Crystal  Symmetry  Case  Theory  Result
Ca5Zr3F22  #18  O interstitial  the study of a defect (r2SCAN, against HSE06's band edges)  formation energy of the defect with the Fermi level at mid-gap, under growth conditions that favour it 3.57 eV; ΔEf of the interstitial (EF at mid-gap, μ of the pure element) 2.47 eV
BaAg3Si  #129  -  r²SCAN  rigidity modulus 22 GPa; modulus of elasticity in tension 60 GPa
ZrTi3N  #221  -  r²SCAN  rigidity modulus 68 GPa; modulus of elasticity in tension 179 GPa
Sc2InS  #194  -  r2SCAN+rVV10  bulk modulus B0 84 GPa